Sn4S6SeTe (P3m1), Al substitutional on Sn (site 4 of 4), site fraction 1/16 by r2SCAN+D3(BJ) -> lattice parameter a 3.712 Å, lattice parameter c 24.02 Å, average distance from the dopant site to its 6 nearest neighbors 2.485 Å, relative change in volume per atom -2.243 %
Hf2Si (I4/mcm), Pt substitutional on Hf, site fraction 1/16 by MACE-MPA-0 (machine-learned potential) -> substitution energy 0.49 eV
Ga4NP2As (Pmm2), Si substitutional on As, site fraction 1/4 by DFT (r2SCAN) -> calculated E_gap (HOMO-LUMO) 0.000 eV
Mo2Cr (P-3m1) by MACE-MPA-0 (machine-learned potential) -> atomic volume 14.5 Å3/atom